Simulation summary

Q: What does r2SCANh give for Ge1 In15 Ir1 O40 Si7 in P1, triclinic?
A: The formation energy from the elements is -2.14 eV/atom.

Q: What does r2SCAN give for Co18 Cu11 Ir1 Ni14 in R3m, rhombohedral?
A: The formation energy from the elements is 0.01 eV/atom.

Q: What does r2SCAN give for F8 Ga3 in Immm, orthorhombic?
A: The formation energy from the elements is -2.77 eV/atom.

Task: estimate the r2SCAN+rVV10 result for Bi7 Mo1 N8 O32 in Cm, monoclinic.
Answer: formation energy from the elements -0.76 eV/atom

Task: estimate the r2SCAN result for Ba4Mg3Al4O12 in I4/mmm.
Answer: formation energy from the elements -2.87 eV/atom

Task: estimate the r2SCAN result for tantalum orthoborate in I4₁/a, tetragonal.
Answer: formation energy from the elements -2.72 eV/atom

Task: estimate the r2SCAN result for germanium oxide in Pbcn, orthorhombic.
Answer: formation energy from the elements -1.79 eV/atom
In the lab, GeO2 (phase not stated) shows a formation enthalpy of -539.2 kJ/mol.

Task: estimate the r2SCAN+rVV10 result for Be2 Zr1 in P6/mmm, hexagonal.
Answer: formation energy from the elements -0.18 eV/atom

Task: estimate the r2SCAN result for As1 Bi1 O5 Si1 in P1̄, triclinic.
Answer: formation energy from the elements -1.91 eV/atom

Task: estimate the HSE06 result for Bi2 Mg1 O4 in P4₂/mbc, tetragonal.
Answer: formation energy from the elements -1.59 eV/atom

Task: estimate the r2SCAN+rVV10 result for BiIrS in P213.
Answer: formation energy from the elements -0.36 eV/atom

Q: What does r2SCAN give for As1 La1 O1 Pd1 in P4/nmm, tetragonal?
A: The formation energy from the elements is -1.90 eV/atom.

Q: What does r2SCAN give for S7 Sc37 Si30 in Amm2, orthorhombic?
A: The formation energy from the elements is -1.06 eV/atom.

Task: estimate the vdW-DF-cx result for strontium fluoride iodide in R3̄m, rhombohedral.
Answer: formation energy from the elements -2.80 eV/atom

Task: estimate the r2SCAN+rVV10 result for B4 Bi2 Zr3 in P3̄m1, trigonal.
Answer: formation energy from the elements -0.78 eV/atom

Task: estimate the r2SCAN+rVV10 result for rock-salt HfC in Fm-3m.
Answer: formation energy from the elements -1.12 eV/atom
Experiment gives HfC (Fm-3m) a formation enthalpy of -219 kJ/mol (NaCl type).

Q: What does HSE06 give for F10 K12 Si1 Te3 in Im3̄m, cubic?
A: The formation energy from the elements is -2.39 eV/atom.

Task: estimate the r2SCAN result for ordered Zr₀.₂₅Ti₀.₇₅N in Cmmm, orthorhombic.
Answer: formation energy from the elements -1.90 eV/atom

Task: estimate the r2SCAN result for Cu49 Ge6 Ni2 in R3̄, rhombohedral.
Answer: formation energy from the elements 0.00 eV/atom

Task: estimate the r2SCAN result for Sc2NbSi2 in P4/mbm.
Answer: formation energy from the elements -0.72 eV/atom

Task: estimate the r2SCAN result for Ni4 Sn1 Y1 in F4̄3m, cubic.
Answer: formation energy from the elements -0.33 eV/atom

Task: estimate the r2SCAN result for La3Au3Sb4 in I-43d.
Answer: formation energy from the elements -1.09 eV/atom

Task: estimate the r2SCAN+rVV10 result for La1 O1 Sb1 Sr1 in P4/nmm, tetragonal.
Answer: formation energy from the elements -2.36 eV/atom

Q: What does r2SCAN give for P2 S2 Sc2 Tl1 Zr1 in P6₃/mmc, hexagonal?
A: The formation energy from the elements is -1.60 eV/atom.